DFT results

WC gives AuCuIn2Te4 (I-42m) a theoretical energy of the lowest unoccupied state relative to the highest occupied state of 0.000 eV.

DFT-LDA gives Hf substituting for Sn in trigonal ZrSnS2Se2 (P-3m1) (1 in 4) a theoretical energy of the lowest unoccupied state relative to the highest occupied state of 0.033 eV.

OFR2 gives Al substituting for Pb in cubic TiPdPb (F-43m) (1 in 8) a theoretical energy of the lowest unoccupied state relative to the highest occupied state of 0.000 eV.

DFT (PBEsol) predicts that a neutral Sb-on-Ga antisite (site 2 of 4) in InGa4AlSb6 (Pm) (24-atom cell) has a theoretical energy of the lowest unoccupied state relative to the highest occupied state of 0.000 eV.

HSE06 hybrid DFT gives Ti substituting for Al (4-fold site) in orthorhombic dicalcium aluminate (Ima2) (1 in 8) a theoretical energy of the lowest unoccupied state relative to the highest occupied state of 2.664 eV, a net μ_spin per cell of 1 Bohr magnetons and a largest on-site spin moment of 0.823 Bohr magnetons.

DFT (PBEsol) gives Au substituting for Zn (site 3 of 3) in ScZn3InO6 (R3m) (1 in 9) a theoretical energy of the lowest unoccupied state relative to the highest occupied state of 0.128 eV.

r2SCAN meta-GGA predicts that monoclinic ordered Sn0.5Si0.125Ge0.375 (Pm) has a theoretical energy of the lowest unoccupied state relative to the highest occupied state of 0.000 eV.

LAK predicts that a neutral Sb monovacancy (site 3 of 3) in rhombohedral Ga6AlSb7 (R3) (28-atom cell) has a theoretical energy of the lowest unoccupied state relative to the highest occupied state of 0.000 eV.

r2SCAN meta-GGA gives Zr2TiPd2Ni2As4 (P1) a theoretical energy of the lowest unoccupied state relative to the highest occupied state of 0.000 eV.

vdW-DF3-opt2 gives B substituting for Be in tetragonal BeAg2SnSe4 (I-42m) (1 in 4) a theoretical energy of the lowest unoccupied state relative to the highest occupied state of 0.000 eV.

DFT (PBEsol) gives neutral F at an interstitial site in trigonal BaOsCoO6 (P312) (27-atom cell) a theoretical energy of the lowest unoccupied state relative to the highest occupied state of 0.000 eV.

BEEF-vdW gives Sb substituting for P in trigonal HgAsP (P3m1) (1 in 9) a theoretical energy of the lowest unoccupied state relative to the highest occupied state of 0.096 eV.